| Compound | Method | Shortest adsorbate-to-substrate C–Ru bond distance [Å] | Maximum C-C bond length within the adsorbate [Å] | Maximum C–H bond distance in the adsorbate [Å] |
|---|---|---|---|---|
| CH2C(C)CH adsorbate on Ru(10-11) | rev-vdW-DF2 | 2.06 | 1.50 | 1.10 |